formula & symmetry & system & theory & result \\
\hline
Ni₇Cu₃ & C2/m & (100)-oriented surface, thickness t = 12.3 Å & HSEsol & electronic DOS in a window of about ±0.2 eV centered on the Fermi energy 0.215 states/eV per atom; spin polarization P close to the Fermi level 16.93 %; largest single-site spin moment (m_max) 0.899 μ_B \\
ScPtNiGa & P6₃mc & - & r2SCAN & electronic DOS in a window of about ±0.2 eV centered on the Fermi energy 0.635 states/eV per atom \\